amorphous SiO2 with 4.1 OH per nm², band of the bend of OH bonded to Si (mixed with the Si-O stretch of OH bonded to Si; the lower in wavenumber of 2 such; 2 modes per cell) at the reacting site after the step O-H* + (O)2Hf(C5H5)(NMe2)* → (O)3Hf(C5H5)* + HNMe2 (earlier: HfCp(NMe2)3 binds at O-H and loses NMe2 as HNMe2, then the grafted group loses NMe2 as HNMe2 to another O-H), 1.5 nm² cell by r2SCAN+rVV10 (remark: not checked against measurements; one small patch, and a learned potential made the glass; the product may have lower forms) → infrared band strength per cell for out-of-plane polarisation 60 km/mol